DFT results

Within PET-OMAD-S (machine-learned potential), Sc4AsSb2Bi [P2/m] (-1.2% biaxial strain in the (001) plane) is found to have an E(ε) − E(0) of 2.088 meV/atom and a direction-averaged in-plane stress σip (positive for tension) of -1.178 GPa.

InAlO₃ [R3m, rhombohedral] (-1.2% (112̄0) biaxial strain) was studied in GGA-PBEsol, where its E(ε) − E(0) equals 3.246 meV/atom and its direction-averaged in-plane stress σip (positive for tension) equals -3.657 GPa.

Within GGA-PBEsol, titanite-type CaGe₂O₅ [C2/c, monoclinic] (-2% (001) biaxial strain) is found to have an E(ε) − E(0) of 7.456 meV/atom and a direction-averaged in-plane stress σip (positive for tension) of -5.382 GPa.

Pb₆SSe₅ [C2/m, monoclinic] (+1% biaxial strain in (100), no Poisson relaxation) was studied in GGA-PBEsol, where its E(ε) − E(0) equals 2.074 meV/atom and its direction-averaged in-plane stress σip (positive for tension) equals 1.163 GPa.

CdZn₃Se₄ [P4̄m2, tetragonal] (-1.5% (110) biaxial strain) was studied in PBEsol+U, where its E(ε) − E(0) equals 2.396 meV/atom and its direction-averaged in-plane stress σip (positive for tension) equals -1.097 GPa.

ScGaN₂ [P2/m, monoclinic] (-1.2% (100) biaxial strain) was studied in PET-OMAD-S (machine-learned potential), where its E(ε) − E(0) equals 4.240 meV/atom and its direction-averaged in-plane stress σip (positive for tension) equals -5.561 GPa.

CsRbV₂N₄ [F4̄3m, cubic] (+1% [110] uniaxial strain) was studied in PET-OMAD-S (machine-learned potential), where its E(ε) − E(0) equals 0.591 meV/atom and its axial stress under uniaxial loading (tensile positive) equals 1.088 GPa.

B1 ZnO (+1.5% (110) biaxial strain) was studied in GGA-PBEsol, where its E(ε) − E(0) equals 3.242 meV/atom and its direction-averaged in-plane stress σip (positive for tension) equals 4.370 GPa.

Within GGA-PBEsol, Sn₂Pt₂S₇Te [Cm, monoclinic] (+1.8% shear deformation between [001] and [010]) is found to have an E(ε) − E(0) of 0.487 meV/atom and a shear component of the stress tensor of 0.380 GPa.

La₃NOS₂ [C2/m, monoclinic] (+1.5% shear deformation between [100] and [010]) was studied in SevenNet-l3i5+D3(BJ) (machine-learned potential), where its E(ε) − E(0) equals 0.501 meV/atom and its shear component of the stress tensor equals 0.493 GPa.

Within PET-OMat-S (machine-learned potential), GaAl₂N₂P [Cm, monoclinic] (+2.4% (100) biaxial strain) is found to have an E(ε) − E(0) of 13.46 meV/atom and a direction-averaged in-plane stress σip (positive for tension) of 6.269 GPa.

Ga5Al2P3Sb4 [R3m] (+3% biaxial strain in the (0001) plane) was studied in PET-OMAD-S (machine-learned potential), where its E(ε) − E(0) equals 16.35 meV/atom and its direction-averaged in-plane stress σip (positive for tension) equals 3.385 GPa.